formula & system & method & remark & result \\
\hline
single Mn atom on free-standing monolayer 1H-MoSe2 with one Se of the top layer substituted by O & adatom arriving from the upper side, at its relaxed position & r²SCAN+rVV10 & this method missed its lab check & atom height above the monolayer mid-plane 2.86 Å \\
single Ru atom on free-standing monolayer 1H-MoTe2 with one Te of the top layer substituted by O & at the lowest-energy site & r²SCAN+rVV10 & - & atom height above the monolayer mid-plane -0.01 Å; QB(Ru) -0.05 e; Hirshfeld moment on Ru 0.00 μB; net spin magnetization 0 μB; shortest Ru–O interatomic distance 2.26 Å; shortest Ru–Mo interatomic distance 2.39 Å \\
one Zn atom on a free-standing trigonal-prismatic (1H) WSe2 monolayer missing one Se atom from its upper face & TS for passing through the sheet & r²SCAN+rVV10 & - & atom height above the monolayer mid-plane -0.52 Å; QB(Zn) 0.33 e; Hirshfeld moment on Zn 0.07 μB; net spin magnetization 0 μB; shortest Zn–Se interatomic distance 2.29 Å; shortest Zn–W interatomic distance 2.45 Å \\
single Ni atom on freestanding 1T-HfS2 monolayer with one S vacancy in the top S layer & adatom arriving from the upper side, at its relaxed position & r²SCAN+rVV10 & this method missed its lab check & atom height above the monolayer mid-plane 1.45 Å \\
one Ni atom on free-standing monolayer 1H-MoS2 with one S vacancy in the upper face, at 2% biaxial tension & where it lands from above & r²SCAN+rVV10 & this method missed its lab check & atom height above the monolayer mid-plane 1.62 Å \\
single Ru atom on free-standing monolayer 1H-MoS2 with one S of the top layer substituted by O & adatom site after deposition from below & r²SCAN+rVV10 & this method missed its lab check & atom height above the monolayer mid-plane -2.71 Å \\
one Au atom on a free-standing trigonal-prismatic (1H) WSe2 monolayer missing one Se atom from its upper face & adatom arriving from the upper side, at its relaxed position & r²SCAN+rVV10 & this method missed its lab check & atom height above the monolayer mid-plane 1.87 Å \\
single Sb atom on free-standing monolayer 1H-MoS2 with one S of the top layer substituted by O & adatom site after deposition from below & r²SCAN+rVV10 & this method missed its lab check & atom height above the monolayer mid-plane -4.01 Å \\
single Ti atom on freestanding 1T-HfS2 monolayer with one S vacancy in the top S layer & adatom site after deposition from below & r²SCAN+rVV10 & this method missed its lab check & atom height above the monolayer mid-plane -2.02 Å \\
one Mo atom on a free-standing trigonal-prismatic (1H) MoS2 monolayer missing one S atom from its upper face & TS for passing through the sheet & r²SCAN+rVV10 & - & atom height above the monolayer mid-plane 0.13 Å; QB(Mo) 0.68 e; Hirshfeld moment on Mo 0.00 μB; net spin magnetization 0 μB; minimum Mo-Mo distance 2.20 Å; shortest Mo–S interatomic distance 2.38 Å \\
single Ga atom on freestanding 1T-PtSe2 monolayer with one Se vacancy in the top Se layer & adatom arriving from the upper side, at its relaxed position & r²SCAN+rVV10 & this method missed its lab check & atom height above the monolayer mid-plane 0.93 Å \\
one W atom on free-standing single-layer trigonal-prismatic (1H) MoS2 with one top-face S vacancy, at 4% biaxial tensile strain & TS for passing through the sheet & r²SCAN+rVV10 & - & atom height above the monolayer mid-plane -1.41 Å; QB(W) 0.98 e; Hirshfeld moment on W 0.16 μB; net spin magnetization 0 μB; shortest W–S interatomic distance 2.26 Å; shortest W–Mo interatomic distance 2.44 Å \\
one Ag atom on free-standing single-layer trigonal-prismatic (1H) MoS2 with one top-face S vacancy, at 6% biaxial tensile strain & adatom arriving from the upper side, at its relaxed position & r²SCAN+rVV10 & this method missed its lab check & atom height above the monolayer mid-plane 1.85 Å \\
single Co atom on freestanding 1T-HfS2 monolayer with one S vacancy in the top S layer & adatom site after deposition from below & r²SCAN+rVV10 & this method missed its lab check & atom height above the monolayer mid-plane -1.29 Å \\
one Rh atom on free-standing monolayer 1H-WS2 with two neighbouring S vacancies in the upper face & at the transition state for passing through & r²SCAN+rVV10 & - & atom height above the monolayer mid-plane 0.19 Å; QB(Rh) -0.23 e; Hirshfeld moment on Rh 0.16 μB; net spin magnetization 1 μB; shortest Rh–S interatomic distance 2.25 Å; shortest Rh–W interatomic distance 2.34 Å \\
single W atom on free-standing monolayer 1H-TaS2 with one S of the top layer substituted by O & adatom site after deposition from below & rev-vdW-DF2 & the same calculation in r2SCAN+rVV10 missed its lab check & atom height above the monolayer mid-plane -1.76 Å \\
single Pd atom on suspended h-BN monolayer containing one Stone-Wales (5-7-7-5) defect & at the lowest-energy site & r²SCAN+rVV10 & the atom heals the defect & atom height above the monolayer mid-plane 2.09 Å; QB(Pd) 0.06 e; Hirshfeld moment on Pd 0.00 μB; net spin magnetization 0 μB; shortest Pd–N interatomic distance 2.12 Å \\
single Na atom on bicrystalline freestanding monolayer h-BN, 21.8° tilt boundary, 5-7 ring structure with B-B bonds & adatom site after deposition from below & r²SCAN+rVV10 & this method missed its lab check & atom height above the monolayer mid-plane -3.63 Å \\
one Ni atom on free-standing monolayer 1H-TaS2 with O in place of one S of the upper face & where it lands from above & rev-vdW-DF2 & the same calculation in r2SCAN+rVV10 missed its lab check & atom height above the monolayer mid-plane 1.80 Å \\
single Ag atom on free-standing monolayer 1H-TaS2 with one S of the top layer substituted by O & adatom arriving from the upper side, at its relaxed position & rev-vdW-DF2 & the same calculation in r2SCAN+rVV10 missed its lab check & atom height above the monolayer mid-plane 3.05 Å \\
single W atom on freestanding 1T-PtSe2 monolayer with one Se vacancy in the top Se layer & adatom site after deposition from below & r²SCAN+rVV10 & this method missed its lab check & atom height above the monolayer mid-plane -1.97 Å \\
one Mg atom on a substrate-free InSe single layer with an isolated Se vacancy in the uppermost Se plane & at the lowest-energy site & r²SCAN+rVV10 & a lower state that displaces an atom of the sheet isn't counted & atom height above the monolayer mid-plane -3.22 Å; QB(Mg) 1.63 e; Hirshfeld moment on Mg 0.00 μB; net spin magnetization 0 μB; shortest Mg–Se interatomic distance 2.45 Å \\
one Ir atom on a substrate-free GaSe single layer with an isolated Se vacancy in the uppermost Se plane & adatom arriving from the upper side, at its relaxed position & r²SCAN+rVV10 & this method missed its lab check & atom height above the monolayer mid-plane 2.33 Å \\
one Pd atom on free-standing single-layer trigonal-prismatic (1H) MoS2 with one top-face S vacancy, at 4% biaxial tensile strain & adatom site after deposition from below & r²SCAN+rVV10 & this method missed its lab check & atom height above the monolayer mid-plane -2.71 Å \\